According to r2SCAN, Li migration by the interstitial mechanism in WC [P-6m2] (remark: not checked against measurements) has a migration barrier (within the (001) plane) of 5.45 eV, a upper bound on the migration barrier (in all three dimensions) of 5.64 eV and a solution energy at the highest saddle (against bulk Li) of 7.99 eV.

According to HSE06, V_O-mediated C_O diffusion in C-type Sc2O3 (path: the lowest for long-range travel, charge 0) (remark: not checked against measurements) has a migration barrier of 2.46 eV.

According to r2SCAN, the surface vacancy on fcc Cu(311) (in a larger cell of 165 sites, ideal cut) (remark: this method missed its lab check on pure metals' adatoms) has a migration barrier (along [0-11]) of 0.57 eV and a migration barrier (across [0-11]) of 0.90 eV.

According to r2SCAN, an Al-site vacancy in Al3Zr4 [P6/mmm, no. 191] (remark: this method missed its lab check on diffusion in compounds) has a migration barrier (in the basal plane) of 1.19 eV and an activation energy of diffusion, formation plus migration (in the basal plane, stoichiometric crystal at 300 °C) of 3.30 eV.

According to r2SCAN, an adatom of palladium on the Pd-terminated (10-11) facet of Pd2Si in the Fe2P structure (ideal cut, lowest-energy termination) (remark: this method missed its lab check on pure metals' adatoms; the crystal distorts easily, so it may depend on the cell; the path runs obliquely to this direction) has a migration barrier (along [010]) of 1.01 eV, an activation energy of diffusion, formation plus migration (along [010], stoichiometric crystal at 300 °C) of 1.17 eV, a migration barrier (across [010]) of 1.01 eV and an activation energy of diffusion, formation plus migration (across [010], stoichiometric crystal at 300 °C) of 1.17 eV.

According to PBEsol, interstitial Au (Au_i) diffusion in ordered Hf0.5Zr0.5O2 [Pc, no. 7] (an ordered alloy, path: the lowest for long-range travel along one line, charge +3) (remark: depends on the cell's size; not checked against measurements) has a migration barrier of 1.63 eV.

According to r2SCAN, interstitial B (B_i) diffusion in diamond cubic Si [Fd-3m, no. 227] (path: the lowest for long-range travel, charge -1) has a migration barrier of 0.52 eV.

At the RPBE level, a single Al vacancy on Al3Sc(111) (L1_2 phase, Al/Sc termination) (ideal cut) (remark: the same calculation in r2SCAN missed its lab check on pure metals' adatoms) shows a migration barrier of 1.14 eV and an activation energy of diffusion, formation plus migration (stoichiometric crystal at 300 °C) of 2.11 eV.